Calculated properties

DFT (r2SCAN) predicts that an O atom (neighbours Ga at 1.87 Å (which has 3 O), Ga at 1.96 Å (5 O), Zn at 2.19 Å (4 O), In at 2.32 Å (6 O); 4.8 Å from the defect) at an O vacancy holding one H (charge 0; as H on metal; the missing O was bonded to 1 Ga and 3 Zn; nearest metals Ga at 1.8 Å, Zn at 1.9 Å, Zn at 2.2 Å, Zn at 2.7 Å and Zn at 3.3 Å) in a-InGaZnO (In:Ga:Zn = 1:3:6) (remark: not checked against measurements; a learned potential made the glass; this form is never the stable one in HSE06) has an oxygen-17 isotropic hyperfine coupling (HFC) of -42.8 MHz, a ¹⁷O hyperfine tensor eigenvalue closest to zero of -32.4 MHz, a ¹⁷O hyperfine coupling A_yy (intermediate-magnitude principal value) of -32.5 MHz and a ¹⁷O hyperfine tensor eigenvalue of greatest magnitude of -63.6 MHz.